First-principles data

* intermetallic Ba3Sc2Bi4 (C2/m, No. 12), neutral Bi-site vacancy (6-fold site), 27-atom simulation cell: WC cell spin magnetic moment 2.992 μB, largest local spin magnetic moment μ_spin 0.651 μB
* Ba2MgBi2 (Cmc21), (110) surface, 9.6 Å film: HSE06 hybrid DFT surface energy per unit area 0.63 J m-2
* Ti5SeS3 (Cm): PET-OMAD-S (machine-learned potential) isotropic shear modulus μ (Hill approximation) 55.67 GPa, VRH-averaged elastic modulus E 139.8 GPa, ω_max(Γ) of the simulation cell 383.9 1/cm, Ti5Se4–Ti5S4 mixing energy (I4/m endmembers as reference) 1.912 meV/atom, VRH Poisson's ratio 0.255, polycrystalline longitudinal elastic wave velocity vl 6.013 km s⁻¹
* Ba3MnGe2O8 (P-3m1, No. 164), neutral O-site vacancy (2-fold site), 28-atom simulation cell: PBEsol+DMFT maximum long-time d-shell magnetic moment in the paramagnetic phase 4.834 μB, largest equal-time local magnetic moment of any d shell 4.851 μB